Calculated properties

[r2SCAN] tantalum ruthenium carbide (Ta4RuC4) (space group I4/m): calculated band gap = 0.0 eV
[HSE06] Cu2CdSiTeSe3 (space group Cm): calculated band gap = 1.4 eV
[HSE06] Cs2MoSiN4 (space group F-43m): calculated band gap = 3.0 eV
[r2SCAN] Ba9Pb16Zr8O25Se2S14 (space group I4/mmm): calculated band gap = 0.7 eV